DFT results

Within r²SCAN+rVV10, the band of the rock of NH2 bonded to Si (the higher in wavenumber of 2 such; one mode per cell) at the reacting site after the step N-H* + MoO2Cl2 → N-MoO2Cl* + HCl on 2×1-reconstructed (100) face of silicon with each row consisting of identically oriented NH2–Si–Si–H dimers (simulation cell of 1.2 nm²) (remark: not checked against measurements; this method's intensities are noisy on Si and Ge, and weak ones by twofold or more; the product may have lower forms) is found to have an infrared intensity (per cell, field normal to the surface) of 0.0 km/mol. Within r²SCAN+rVV10, the band of the rock of CH3 bonded to Si (mixed with the antisymmetric Si-C stretch of CH3 bonded to Si; the 2nd highest in wavenumber of 3 such; 6 modes per cell) on a-SiO2 with OSi(CH3)3 and OH surface densities of 2.1 and 2.1 nm⁻² (simulation cell of 1.5 nm²) (remark: not checked against measurements; one small patch, and a learned potential made the glass) is found to have an infrared intensity (per cell, field normal to the surface) of 46 km/mol.